Calculated properties

When ordered Ba<sub>0.5</sub>Sr<sub>0.5</sub>TiN<sub>2</sub> [P4mm] (at a temperature of 600 K) is calculated with DFT-r2SCAN, the frequency ω at which the normalized cumulative κ<sub>L</sub> of 100 nm grains reaches 50% is 105 cm-1 and the frequency ω at which the normalized cumulative κ<sub>L</sub> of 100 nm grains reaches 90% is 532 cm-1.

When BiGeTe3 [P-31m] (at 600 K) is calculated with r2SCAN+rVV10, the κ<sub>L</sub> along a in a single 100 nm grain is 0.97 W m-1 K-1, the phonon thermal conductivity in the b direction inside one 100 nm grain is 0.97 W m-1 K-1 and the c-axis lattice thermal conductivity of a single 100 nm grain is 0.33 W m-1 K-1.